DFT results

At the DFT (r2SCAN) level, an O atom (bonded to 2 In, 1 Ga and 2 Zn at 2.08 to 2.33 Å) in non-crystalline In–Ga–Zn oxide with [In]:[Ga]:[Zn] = 3:1:1 (defect-free, quenched sample 8) (remark: such values missed their lab check; a learned potential made the glass) shows a quadrupole coupling C_Q of ¹⁷O of 2.14 MHz and a field-gradient asymmetry η of 0.87.